An O atom (neighbours In at 2.08 Å (which has 5 O), In at 2.17 Å (5 O), In at 2.19 Å (5 O), Zn at 2.25 Å (5 O); 2.54 Å from the defect) at an O vacancy (charge +1; the missing O was bonded to 3 In and 1 Ga; nearest metals In at 2.1 Å, In at 2.3 Å, Ga at 2.3 Å, In at 2.5 Å and Ga at 3.4 Å) in amorphous InGaZnO4 was studied in HSE06 on r²SCAN geometries (remark: a learned potential made the glass; it may ionize in a larger cell; this form is never the stable one in HSE06), where its s-channel spin population in the atom's projector augmented-wave sphere equals 0.009 electrons and its spin-up minus spin-down p occupancy of the atom's PAW sphere equals 0.020 electrons.